{"compound": "bismuth antimonide", "space_group": "R3m", "method": "rSCAN", "mean atomic volume [Å³/atom]": 34.3}
{"compound": "Eu3 Pd5 Si1", "space_group": "Imma", "method": "PBE+U", "mean atomic volume [Å³/atom]": 21.4}
{"compound": "Ga3AlN4", "space_group": "P-43m", "system": "-1% uniaxial strain along [111]", "method": "GGA-PBEsol", "mean atomic volume [Å³/atom]": 11.1}
{"compound": "Ti2NbMo3", "space_group": "Cmmm", "system": "-1.2% biaxial strain in the (001) plane", "method": "MACE-MPA-0 (machine-learned potential)", "mean atomic volume [Å³/atom]": 16.1}
{"compound": "Al1 Ga1 N2", "space_group": "Cm", "method": "LDA", "mean atomic volume [Å³/atom]": 10.7}
{"compound": "AuHgSn8", "space_group": "C222", "method": "vdW-DF2", "mean atomic volume [Å³/atom]": 31.8}
{"compound": "O16 Si3 Sn9", "space_group": "C222", "system": "+3% biaxial strain in the (001) plane", "method": "r²SCAN", "mean atomic volume [Å³/atom]": 15.1}
{"compound": "IGZO", "space_group": "R3m", "system": "+2% biaxial strain in the (0001) plane", "method": "r²SCAN", "mean atomic volume [Å³/atom]": 11.9}